Computed values

Compound, Case, Functional, Remark, Result
bare amorphous Al2O3, "etch step COF2(g) → COF (on 1 Al and 1 O) + F (on 1 Al), with the surface's O-Al parted (COF2 breaking its C-F bond), 1.11 nm² cell", HSE06-D3(BJ)//r²SCAN+rVV10, one patch of a glass that a learned potential made, "calculated energy gap E_g of the thin slab with its surface states prior to the reaction 5.36 eV; slab HOMO energy vs. vacuum before the reaction step -8.05 eV; E_LUMO (slab, before reaction, vs. vacuum) -2.69 eV; calculated bandgap of the thin slab with surface states in the adsorbed-product configuration 5.50 eV"
(100) silicon with a 2×1 dimer reconstruction and every dimer atom singly H-terminated, "etch step (*Si)SiI3 + I2(g) → *SiI + SiI4(g) (I2 breaking the last Si-Si back bond; once the site has reacted with 2 HI), simulation cell of 1.18 nm²", HSE06-D3(BJ)//r²SCAN+rVV10, "its k-points omit Γ, so the gap may be too wide; may include the relief of strain in an etched pit", "calculated electronic band gap of the thin slab model at the end of the step, including surface states, with any evolved gas removed 2.28 eV; highest occupied energy level of the slab relative to vacuum after the reaction step and removal of any gaseous product -5.65 eV; bottom of the slab's unoccupied states relative to vacuum at the end of the step, with any evolved gas removed -3.37 eV"
amorphous SiO2 with an areal fluorine density of 4.1 atoms/nm², "etch step (*O)SiF3 + HF(g) + NH3(g) → *OH + NH3(g) + SiF4(g) (HF breaking the last Si-O back bond, with NH3 as the proton's relay; once the site has reacted with 2 HF), initial coordination shell of the reacting Si: 3 F at 1.56, 1.57 and 1.57 Å plus 1 O at 1.60 Å, scissile bond 1.60 Å, supercell area 1.45 nm²", HSE06-D3(BJ)//r²SCAN+rVV10, "one edge is a state of the slab's back; one patch of a glass that a learned potential made; one site of one small amorphous model; the saddle covers only a later part of the step; the surface is metastable, as it has a lower form", "calculated electronic gap of the thin slab model at the TS geometry, counting surface states 7.13 eV"
bare β-Si3N4(0001), "reaction Ti(NMe2)3* → Ti(NMe2)2* + NMe2* (further dissociation; following Ti(NMe2)4 → Ti(NMe2)3* + NMe2*; the grafted Ti is bonded to three N of the surface), in-plane supercell area of 1.50 nm²", HSE06-D3(BJ)//r²SCAN+rVV10, the initial surface has a lower form, calculated initial band gap E_g of the thin slab with its surface states 2.17 eV; slab HOMO energy vs. vacuum before reaction -4.81 eV; pre-reaction slab LUMO (vs. vacuum) -2.64 eV
H-covered Ge(110) with one adatom bound to each topmost Ge, "etch step (*Ge)(*GeH)2GeF + F2(g) → (*Ge)(*GeH)GeF2 + *GeHF (F2 breaking the Ge-Ge chain bond), simulation cell of 1.36 nm²", HSE06-D3(BJ)//r²SCAN+rVV10, "its k-points omit Γ, so the gap may be too wide", "calculated energy gap E_g of the thin slab with its surface states prior to the reaction 2.48 eV; slab HOMO energy vs. vacuum before the reaction step -5.36 eV; E_LUMO (slab, before reaction, vs. vacuum) -2.88 eV"